Simulation summary

GeHf in Pnma / DFT-r2SCAN / C44 44.1 GPa / C55 76.4 GPa / C66 129 GPa
Cl₅CuRb₃ in Ibam / r²SCAN+rVV10 / C11 23.5 GPa / C12 8.7 GPa / C13 14.3 GPa / C22 28.4 GPa / C23 12.5 GPa / C33 28.2 GPa
Gd₃O₆Sc in Cmc2₁ / DFT-r2SCAN / C11 228 GPa / C12 92.3 GPa / C13 83.2 GPa / C22 250 GPa / C23 68.7 GPa / C33 310 GPa
SrLaRu2Ge2 in P4mm / DFT-r2SCAN / C11 159 GPa / C12 57.6 GPa / C13 31.7 GPa / C33 45.0 GPa / C44 24.5 GPa / C66 77.4 GPa